First-principles data

Crystal & Space group & System & Method & Result \\
\hline
YTaN2 & Pnma & (011) surface & r²SCAN & vacuum work function 2.42 eV \\
SrPtHg₃Te & Cmcm, orthorhombic & - & r²SCAN & density 10.21 g/cc; energy relative to competing phases 128 meV per atom; energy of cohesion 2.51 eV per atom; density of states at the Fermi energy 0.22 per eV per atom \\
ordered SrSe$_{0.75}$S$_{0.25}$ & Pm$\bar{3}$m & - & r2SCAN+rVV10 & E$_{f}$ -2.40 eV per atom \\
Cr23C6-type Fe$_{23}$B$_{6}$ & - & (110) slab & r²SCAN & surface energy σ 2.57 J/m² \\